Computed values

Q: What does PBEsol + dilute-defect thermodynamics give for Rh_i in RhSi (rhodium silicide) [No. 62] (in an open site, not as a dumbbell, lowest such form found) (remark: not checked against measurements)?
A: The E_f^eff (300 °C, stoichiometric) is 3.10 eV, the Arrhenius formation energy at 300 °C in Rh-rich material (0.2 at.% excess Rh) is 1.58 eV and the Arrhenius formation energy at 300 °C in Si-rich material (0.2 at.% excess Si) is 4.60 eV.

Q: What does ωB97M-V//ωB97X-D3(BJ) give for gaseous GeCp(OH) (name: (cyclopentadienyl)(hydroxo)germanium)?
A: The Ge 4p contribution to the orbital occupied by the extra electron in the rearranged anion is 85 %, the O 2p contribution to the orbital occupied by the extra electron in the rearranged anion is 7 %, the C 2p contribution to the orbital occupied by the extra electron in the rearranged anion is 4 % and the root-mean-square radius of the orbital occupied by the excess electron in the rearranged anion is 2.1 Å.

Task: estimate the LDA result for Gd-substituted wurtzite AlN (16.7% cation-site substitution) ((0001) film at -3% biaxial strain, one quasi-random Al40Gd8N48 cell, single domain) (remark: not checked against measurements).
Answer: elastic constant C11 336 GPa, elastic constant C12 170 GPa, elastic constant C13 129 GPa, elastic constant C33 348 GPa and elastic constant C44 71 GPa

Task: estimate the HSE06-D3(BJ)//r2SCAN+rVV10 result for the etch step (*Si)2(*SiF)SiF + HF(g) → (*Si)2SiF2 + *SiHF (HF breaking the Si-Si dimer bond; doped with P; P in place of a subsurface Si, two bonds from the site) on F-terminated Si(100)-(2×1) (one F per dimer atom) (1.18 nm² cell) (remark: a state is metallic, and so sensitive to the k-mesh; for very heavy doping, and the dopant's effect is uncertain by about 0.1 eV; its electronic state is in doubt; its k-points omit Γ, so the gap may be too wide).
Answer: calculated Eg of the thin slab with adsorbed products, surface states included 0.00 eV

Q: What does transition-state theory on HSE06-D3(BJ)//r2SCAN+rVV10 with a CCSD(T) cluster correction give for the etch step (*O)2Si(OH)2 + H2O(g) → (*O)Si(OH)3 + *OH (H2O breaking the Si-O back bond; once the site has reacted with 1 H2O) on α-cristobalite SiO2(101) with 4.9 single silanols per nm² (1.63 nm² cell) (remark: r2SCAN+rVV10 missed its lab check on barriers; a higher saddle may lie on the way)?
A: The log₁₀[r(1 Torr, 250 °C)/s⁻¹] for reaction from the gas phase (r per free site) is -7.5, the log₁₀[r(1 Torr, 600 °C)/s⁻¹] for reaction from the gas phase (r per free site) is -3.9, the log₁₀[k(25 °C)/s⁻¹] for reaction from the adsorbed complex is -14.0, the log₁₀[k(250 °C)/s⁻¹] for reaction from the adsorbed complex is -2.9 and the log₁₀[k(600 °C)/s⁻¹] for reaction from the adsorbed complex is 3.0.

Q: What does r2SCAN+rVV10 give for tetragonal (P42/nmc) Hf0.5Zr0.5O2 with Ti on 6.25% of the cation sites (clamped to the polar phase's (001) plane at +1% biaxial strain, in its own lowest orientation, one quasi-random Hf15Zr15Ti2O64 cell) (remark: this method missed its lab check; the tetragonal cell is distorted, and is tetragonal only on average)?
A: The one third of the trace of the static dielectric tensor at fixed strain is 33.0, the static εzz at fixed strain, z along the film normal and the fourfold axis normal to z is 43.9, the ε_min^S (static, smallest principal value) is 18.3, the ε2^S (static, ε1^S ≤ ε2^S ≤ ε3^S, principal values) is 36.4 and the largest principal static εr at constant strain is 44.3.

Task: estimate the ωB97M-V//ωB97X-D3(BJ) result for gaseous InMe(NH2)2 (name: diamido(methyl)indium) (remark: not checked against measurements).
Answer: VIE 8.79 eV, AEA 0.26 eV and vertical detachment energy of the anion 1.08 eV

Q: What does r²SCAN give for interstitial molecular O2 in amorphous InGaZnO4 quenched at 3 K/ps (charge 0, as a triplet O2 molecule, with O bonded to Zn at 2.25 Å, and O bonded to In at 2.52 Å) (remark: a learned potential made the glass)?
A: The r(O–O) is 1.218 Å, the wavenumber of the highest harmonic normal mode of the defect in a frozen host is 1451 cm-1 and the average Bader charge of those O atoms is -0.09 e.

Q: What does DD-r2SCAN give for a vacancy of Ti in anatase TiO2 [I41/amd] (in its lowest form at each charge) (remark: not checked against measurements)?
A: The lowest principal value of the force dipole tensor at defect charge q = -4, Fermi level at the top of the valence band (positive when it dilates the crystal) is -3.3 eV, the intermediate principal double-force moment of the defect (elastic dipole, positive = expansive), charge -4, Fermi level at the top of the valence band is 17.1 eV and the highest elastic dipole principal value for the defect with charge -4, Fermi level at the top of the valence band (expansion positive) is 17.1 eV.

Q: What does ωB97M-V//ωB97X-D3(BJ) give for the reaction IrH(CO)(g) + e⁻ → Ir(CO)⁺(g) + H⁻(g) + e⁻ (remark: not checked against measurements; unsure, as CCSD(T) disagrees; includes a large, rough spin-orbit shift)?
A: The thermodynamic energy threshold E_thr at 0 K is 10.28 eV.

Q: What does harmonic transition-state theory on r2SCAN+rVV10//rev-vdW-DF2 give for the reaction TiCpCl2* + AlH(CH3)2Cl* → TiHCpCl2* + Al(CH3)2Cl* on Al-terminated Al3Ti(110) (remark: the same calculation in rev-vdW-DF2 missed its lab check on barriers; may include the slab's own magnetism; a much lower path may exist)?
A: The log10 of the forward rate constant in s⁻¹ at 200 °C, per site at unit coverages is -2.6, the log10 of the forward rate constant in s⁻¹ at 300 °C, per site at unit coverages is 0.1 and the log10 of the forward rate constant in s⁻¹ at 400 °C, per site at unit coverages is 2.0.

Task: estimate the rev-vdW-DF2 result for the (112) slab of tetragonal MoSi2 with one Ni atom substituted at the Mo site 5.0 Å below its Si-terminated surface.
Answer: Δz of Ni from the topmost clean-surface atoms (positive outward) -5.10 Å, deviation of the nickel atom from the regular lattice position 0.06 Å, distance between Ni and the closest Si atom 2.55 Å, Bader charge on Ni -0.20 e and maximum host-atom displacement 0.09 Å